DFT results

Within r²SCAN+rVV10, tetragonal Ba₂Ge₂Mg (No. 127) is found to have a magnetic moment of 0.1 μB per atom.
orthorhombic cesium molybdenyl iodate (CsMoO₃(IO₃)) (No. 33) was studied in at 0 K, r²SCAN, where its largest clamped electro-optic coefficient equals 34.09 pm/V, its n³r^S/ε in the optimum orientation (ε ∥ applied field) equals 14.31 pm/V and its maximum clamped electro-optic figure of merit n³r equals 264.7 pm/V.